First-principles data

At the DFT-r2SCAN level, monoclinic SnZnSi2O6 (No. 15) shows a cell volume per atom of 13 Å³ per atom.

According to DFT-PBEsol, a 2D sheet of PtS2 (platinum disulfide) has a conduction band minimum below the vacuum level of 4.6 eV.

According to AM05, tetragonal strontium copper sulfide (SrCu2S2) (No. 139) (in the BaCu2S2 lattice) has a B0 of 56 GPa.

According to DFT-PBEsol, rhombohedral C3Si3N8 (No. 146) (remark: doubtful) has a hole conductivity effective mass (directional harmonic mean) of 2.703 mₑ.